Calculated properties

W<sub>Hf</sub> in monoclinic hafnium(IV) oxide (space group P2<sub>1</sub>/c) (net spin 0 μB at charge +2 and 1 μB at charge +1) was studied in r2SCAN (remark: the host also self-traps holes; such barriers missed their lab check, and real ones can be far lower), where its classical capture barrier from the configuration-coordinate curves (hole capture at charge +1) equals 0.65 eV and its Marcus capture barrier (hole capture at charge +1) equals 0.55 eV.